Computed values

Task: estimate the PBEsol result for selenium(VI) oxide (Pnna) (remark: without LO-TO splitting).
Answer: highest Γ-point phonon frequency 735 cm⁻¹

Q: What does PBEsol give for Fe3Cd2Si (R-3m) ((0001) biaxial strain, ε = +2.4%) (remark: without LO-TO splitting)?
A: The highest Γ-point phonon frequency is 413 cm⁻¹.